Computed values

* Mg14MnBi (P-6m2), neutral Mn-on-Mg antisite (next to 10 Mg and 2 Mn), 32-atom cell, from the pure elements: DFT-r2SCAN E$_{form}$ 0.27 eV
* RuNi2Cu2 (R-3m): DFT (LDA) average DOS within approximately ±0.2 eV of the Fermi level 0.879 states/eV per atom
* nickel tungsten oxide (No. 13), yttrium atom occupying a tungsten lattice site (Y$_{W}$), 1 of 4 replaced: SOGGA (remark: not the ground state) total magnetization of the cell 5 μ_B, largest atomic spin magnetic moment 1.472 μ_B
* ruthenium iridium silicide RuIr$_{3}$Si$_{2}$ (No. 26), nickel atom occupying a silicon lattice site (Ni$_{Si}$) (10-fold site), 12.5% Ni-doped: HISS average DOS within approximately ±0.4 eV of the Fermi level 0.367 states/eV per atom